First-principles data

AlRhIrMg (F-43m), (110) surface, film 6.4 angstroms in thickness by vdW-DF2 → work function 4.74 eV
Ti4C3Sb (P6_3/mmc) by r2SCAN meta-GGA → lattice constant a 3.149 Å, lattice constant c 23.23 Å
ZnNi4O5 (Immm) by DFT (PBEsol) (remark: not the ground state) → density of states within about 0.2 eV of the Fermi level 0.576 states/eV per atom, spin polarisation near the Fermi level -17.44 %, largest spin moment on one atom 1.391 μB
CuAlSeTe (Cc) by DFT (PBEsol) (remark: doubtful) → static dielectric constant 11.2
ScIBr (P21/m), sheet, 2 layers by mBEEF (remark: doubtful: the cells may differ in a second way, such as a distortion that only some of them made, so their differences needn't come from the stated change) → density of states within about 0.2 eV of the Fermi level 0.751 states/eV per atom
PdScY (P31m), neutral missing palladium atom (VPd) (9-fold site), 27-atom supercell, elemental reference states by MACE-MPA-0 (machine-learned potential) → formation energy 2.96 eV
TlLiSSe (I2_12_12_1) by PBE0+SOC → theoretical widest gap near the Fermi level 2.485 eV, theoretical gap between filled and empty levels 2.485 eV
tetragonal InTe (I4/mcm), Sn substituting for In (4-fold site), 1 in 16 by DFT-LDA (remark: doubtful: it includes the strain energy of another functional's geometry) → substitution energy 0.82 eV
Sn3Ge3Se4Te2 (Cm), arsenic-on-tellurium substitution (AsTe) (next to 4 Ge and 2 Sn), with 12.5% arsenic by r2SCAN meta-GGA → lattice constant a 18.28 Å, lattice constant b 4.146 Å, lattice constant c 8.690 Å, mean distance from the doped site to its 6 nearest neighbours 2.870 Å, change in volume per atom -2.372 %
Al3GaW3Ge2 (C2), (001) surface, film 13.3 angstroms in thickness by HSE06 hybrid DFT → work function 4.45 eV
Al6Au2Ba2Si3 (I4mm), cadmium-on-aluminum substitution (CdAl) (next to 1 Al and 4 Au), 1-in-12 replacement by HSE06 hybrid DFT → density of states within about 0.4 eV of the Fermi level 0.266 states/eV per atom
Be2H4BNO3F2 (R3), Si substituting for B, 1 in 4 by r²SCAN+D3(BJ) → substitution energy 2.11 eV
ScPoBr (Pmmn), neutral polonium-on-scandium antisite defect (PoSc), 24-atom supercell, elemental reference states by optB88-vdW (remark: doubtful: it includes the strain energy of another functional's geometry) → formation energy 4.22 eV
HgMnRb2Cl6 (Fm-3m) by HSE06 hybrid DFT (remark: not the ground state) → largest spin moment on one atom 4.598 μB
Nb2Pt2SeS3Te4, sheet by rSCAN (remark: doubtful: it includes the strain energy of another functional's geometry) → energy of mixing from NbPtSe2Te2 and NbPtS2Te2 as such sheets 1.042 meV/atom
CuPt3 (R-3m), (10-10) surface, film 5.5 angstroms in thickness by N12 → work function 5.07 eV
Zn4NiCo11C2 (I4mm) by SevenNet-0 (machine-learned potential) → bulk modulus 189 GPa
NaClF2 (R-3m), (10-10) surface, film 6.5 angstroms in thickness by DFT (PBEsol) → mean distance to the nearest neighbour 1.933 Å, distance between the film's outermost nuclei 5.821 Å, shortest distance between two atoms 1.806 Å
CuNiSr2P2 (P-6m2), neutral missing phosphorus atom (VP) (next to 3 Cu), 24-atom supercell, elemental reference states by r²SCAN+SOC → formation energy 3.49 eV
SnPb3Se2Te2 (P4mm), silver-on-tin substitution (AgSn), 1-in-4 replacement by r2SCAN meta-GGA → theoretical gap between filled and empty levels 0.000 eV
Sn2GeS2Se4, two-dimensional crystal by PBEsol+D3(BJ) → ionization energy 5.97 eV
Sn2Pd6Te (P-62m), lead-on-palladium substitution (PbPd) (13-fold site), 1-in-18 replacement by DFT (PBEsol) → density of states within about 0.4 eV of the Fermi level 0.400 states/eV per atom
Y2MgF8 (C2/m), (001) surface, film 4.3 angstroms in thickness by HSE06 hybrid DFT → mean distance to the nearest neighbour 2.047 Å, distance between the film's outermost nuclei 3.099 Å, shortest distance between two atoms 1.961 Å
La6CaTe8 (I4/mmm), neutral hydrogen in an interstitial position (H_i), 30-site supercell by HSE06 hybrid DFT (remark: doubtful) → density of states within about 0.4 eV of the Fermi level 0.302 states/eV per atom
Al3Zn4AgBa2 (P-4m2) by HSE06 hybrid DFT → density of states within about 0.4 eV of the Fermi level 0.421 states/eV per atom
Al2NiPd3Zr2 (P3m1), (11-20) surface, film 10.5 angstroms in thickness by r²SCAN+rVV10 → density of states within about 0.2 eV of the Fermi level 0.608 states/eV per atom
PtAu2 (P-3m1), (0001) surface, 14.1 Å film by r2SCAN meta-GGA → surface energy 0.95 J/m²
Sc2ZnVO6 (P1), neutral Sc vacancy (site 1 of 2), 30-atom cell, from the pure elements by r²SCAN+D3(BJ) (remark: doubtful: it includes the strain energy of another functional's geometry) → formation energy 7.75 eV
Zr4NiPtGe2Si2 (Cm) by DFT-LDA (remark: doubtful: it includes the strain energy of another functional's geometry) → energy of mixing from Zr2NiGeSi and Zr2PtGeSi in the C2/m structure 6.821 meV/atom
Zn7Ru9Sb8 (Fm-3m), indium-on-zinc substitution (InZn) (8-fold site), 1-in-7 replacement by OFR2 → density of states within about 0.4 eV of the Fermi level 0.506 states/eV per atom
AgBaSF (P4/nmm), (100) surface, film 8.4 angstroms in thickness by HSE06 hybrid DFT → mean distance to the nearest neighbour 2.529 Å, distance between the film's outermost nuclei 6.567 Å, shortest distance between two atoms 2.441 Å
AuCsTe (Pmma), (001) surface, film 7.3 angstroms in thickness by r2SCAN meta-GGA → ionization energy 3.52 eV